At the r2SCAN+rVV10//rev-vdW-DF2 level, the reaction Ru(dmbd)(CO)3* + O* → Ru(CH3C(CH)C(CH2)CH3)(CO)3* + OH* on Ru(0001) precovered with 5.0 O per nm² (1.59 nm² cell, dmbd: 2,3-dimethylbutadiene) (remark: the same calculation in rev-vdW-DF2 missed its lab check on clean surfaces' barriers) shows an activation energy E_a (reference: reactants adsorbed separately) of 1.58 eV. According to RPBE//rev-vdW-DF2, the reaction CH3NC* + O* → CH2NC* + OH* on Mo(111) has an activation energy E_a (reference: reactants adsorbed separately) of 1.34 eV.